Computed values

- U4Co4GaAl in P2/m: DFT (r2SCAN) cell volume per atom 15.6 Å³/atom
- ScGa3O3 in P21/m: DFT (r2SCAN) cell volume per atom 13.6 Å³/atom
- ScZrN in R3m: DFT (r2SCAN) cell volume per atom 15.8 Å³/atom
- BiGaO3 in P21/m: DFT (r2SCAN) cell volume per atom 13.3 Å³/atom
- AlMo4N5 in R-3m: DFT (r2SCAN) cell volume per atom 9.7 Å³/atom
- HgFeMoO4 in I-4m2: r2SCAN+U cell volume per atom 22.8 Å³/atom
- Li6Mn4TeF12 in I-43m: r2SCAN+U cell volume per atom 15.5 Å³/atom
- FeMoO3 in C2/m: hybrid DFT (HSE06) cell volume per atom 11.6 Å³/atom
- Zn4SnO5 in Pmn21: r2SCAN+rVV10 cell volume per atom 13.2 Å³/atom
- TlNi2Te3 in P-3m1: r2SCAN+rVV10 cell volume per atom 23.8 Å³/atom
- Sr2SbF in C2/m: DFT (r2SCAN) cell volume per atom 28.9 Å³/atom
- Tc3Sn in Pmmn, no spin: DFT (r2SCAN) cell volume per atom 15.6 Å³/atom